Computed values

At the r2SCAN ΔSCF on r2SCAN+rVV10 geometries level, an N atom (in C8H20HfN2; bonded to 2 C and Hf; one of 2 alike) of the adsorbed product of the step O-H* + O-Hf(NEt2)3* → (O)2Hf(NEt2)2* + HNEt2 (earlier: Hf(NEt2)4 binds at O-H and loses NEt2 as HNEt2) on a-SiO$_2$ (4.1 OH/nm²) (coverage 0.69 per nm²) (remark: not checked against measurements; one small patch, and a learned potential made the glass; the surface is metastable, as it has a lower form; the product may have lower forms) shows a core-level N 1s binding-energy shift (relative to N bonded to 2 C and Hf in gaseous Hf(NEt2)4) of 0.25 eV, an initial-state part of the N 1s shift (relative to N bonded to 2 C and Hf in gaseous Hf(NEt2)4) of 0.66 eV and a final-state (screening) part of the N 1s shift (relative to N bonded to 2 C and Hf in gaseous Hf(NEt2)4) of -0.41 eV.